First-principles data

[LAK on r²SCAN geometries] amorphous In-Ga-Zn oxide (In:Ga:Zn = 3:1:1), In atom (neighbours O at 2.09, 2.12, 2.19, 2.21, 2.26 and 2.31 Å; nearest metal In at 3.16 Å; 2.73 Å from the defect) at interstitial H (charge +1; as a hydroxyl; nearest metals In at 2.5 Å, Ga at 2.6 Å, In at 2.7 Å, In at 2.7 Å and In at 2.8 Å) (remark: such values missed their lab check, which had only other elements; a learned potential made the glass): ¹¹⁵In NMR quadrupolar coupling parameter C_Q = 183 MHz, quadrupolar asymmetry = 0.64
[r²SCAN+rVV10] one Ti atom on free-standing monolayer 1H-MoS2 with O in place of one S of the upper face, at the transition state for passing through: z coordinate relative to the sheet's mid-plane = 0.49 angstrom, q_Bader(Ti) = 1.62 e, Hirshfeld-partitioned spin magnetization on Ti = 0.00 μ_B, total spin magnetic moment = 0 μ_B, distance of closest approach between Ti and O atoms = 1.83 angstrom, distance of closest approach between Ti and S atoms = 2.34 angstrom
[B2GP-PLYP-D3(BJ)//ωB97X-D3(BJ)] the gas-phase dissociative electron attachment e⁻ + NMe3 → NMe2 + CH3⁻, parent molecule: trimethylamine (remark: not checked against measurements): reaction threshold energy from thermochemistry at 0 K = 3.25 eV
[DFT (r2SCAN)] interfacial Ta at coincident Mo(110)/w-AlN(000-1) (N-terminated), Γ = 1/0.84 atoms/nm², 6:5 interface supercell, twisted by 19.5°, AlN lattice strained 1.4% and -0.6% (remark: this method missed its lab check; an idealized interface, with no sites tried inside the AlN): Rice-Wang embrittlement energy per solute atom, signed negative for embrittlers and positive for cohesion enhancers, solute ending up on the Mo fracture surface = 0.21 eV, ΔW_sep (solute on the Mo fracture surface) = 0.04 J/m²
[ωB97M-V//ωB97X-D3(BJ)] gas-phase dissociative ionization e⁻ + AlMe2(OH2) → AlMe(OH2) + CH3⁺ + 2 e⁻ (remark: not checked against measurements): reaction threshold energy from thermochemistry at 0 K = 11.72 eV
[r²SCAN-D4/SMD//B3LYP-D4] Si–N bond cleavage by aqueous HF2⁻ in the silicon nitride cluster model Si(NH2)2(OH)-N(SiH3)2, 3 additional explicit water molecules, 1 M etchant, associative mechanism (remark: this method missed its lab check; in ωB97M-V/SMD it lies below a neighboring minimum, so is no barrier from that side): TS2 free energy vs. free reactants (2 H transfers, 25 °C) = 8.1 kJ mol⁻¹
[DFT (r2SCAN)] Ga at the Σ7 (321)[-111] symmetric tilt grain boundary in fcc Al, most stable site, one solute atom per 1.19 nm²: shortest Ga-Al distance from the solute = 2.58 angstrom, atomic volume of the Ga solute (Voronoi) = 16.4 Å3
[RPBE//r²SCAN+rVV10] amorphous Si2N2O with NH2, OH and NH surface densities of 1.7, 3.4 and 3.4 nm⁻², respectively, etch step (*NH)2(*O)SiF + HF(g) + H2O(g) → (*NH)(*O)SiF2 + *NH2 + H2O(g) (HF breaking the Si-N back bond, with H2O as the proton's relay), site: Si, initial bonds (Å): F 1.59, O 1.64, N 1.69, N 1.71, bond broken: 1.71 Å, cell area: 1.18 nm² (remark: r2SCAN+rVV10 missed its lab check on barriers; its edge-sharing tetrahedra may be unusually reactive; one patch of a glass that a learned potential made; one site of one small amorphous model; the surface is metastable, as it has a lower form): activation energy from the adsorbed state = 1.20 eV, barrier height relative to the separated reactants = 0.74 eV, E(TS) − E(adsorbed products) = 1.64 eV
[PBEsol on r²SCAN+rVV10 geometries] substrate-free film of 10 cation layers cut parallel to (11-20) from a wurtzite-type AlN crystal (P63mc), HF adsorbed on both faces, 1 per 27 Å² on each (remark: not checked against measurements; sensitive to the arrangement of H): absolute vacuum-level difference between the two surfaces = 0.01 eV
[DD-PBE0 on r²SCAN geometries] single interstitial Cs atom in a-InGaZnO4, total charge +1, sample mean over the set of cells (remark: not checked against measurements; a learned potential made the glass; a lower path may be missing): activation barrier for moving 10 Å from the ground-state site = 3.82 eV
[ωB97X-D3(BJ)] gaseous ZnEt(OEt), name: ethoxo(ethyl)zinc: energy of zero-point vibrations = 3.678 eV
[LAK on r²SCAN geometries] β polymorph of Ga2O3 (C2/m) with 9.5×10²⁰ chlorine atoms per cm³ in place of 1.67% of its oxygen atoms, periodic array of neutral dopants, site beside 3 Ga (1 of them tetrahedral), at the undoped r2SCAN lattice, no spin-orbit coupling (remark: not checked against measurements): rigid-band Fermi level above the CBM of the pristine host at the same electron density = 1.024 eV, Fermi-level density of states N(EF) for the same number of electrons in rigid host bands = 1.7e+21 per eV per cm³